Simulation summary

| Compound | System | Method | Remark | Upper-limit estimate of log10(k∞ / s⁻¹) at T = 200 °C | Upper-limit estimate of log10(k∞ / s⁻¹) at T = 300 °C | Upper-limit estimate of log10(k∞ / s⁻¹) at T = 400 °C |
|---|---|---|---|---|---|---|
| gas-phase reaction ZrCl3(Me-amd) → ZrCl2(Me-amd) + Cl | Me-amd: N,N'-dimethylacetamidinato | a collision-limit estimate on CCSD(T)//PBE0-D3(BJ) | not checked against measurements | -34.1 | -25.3 | -19.1 |
| gas-phase reaction Cu(dmap) → Cu + dmap | dmap: 1-dimethylamino-2-propoxo | a collision-limit estimate on r²SCAN-D4//PBE0-D3(BJ) | not checked against measurements | -13.6 | -8.2 | -4.5 |